When CaGeNi$_4$P$_2$ [No. 123] is calculated with r2SCAN meta-GGA, the Ni NQCC (absolute value) is 7.32 MHz, the highest NQR transition frequency for Ni is 3.81 MHz, the germanium electric field gradient (V$_{zz}$) is 2.32 ×10²¹ V/m², the (V$_{xx}$ − V$_{yy}$)/V$_{zz}$ at the Ge site is 0.00, the Ge NQCC (absolute value) is 11.0 MHz and the highest NQR transition frequency for Ge is 1.83 MHz.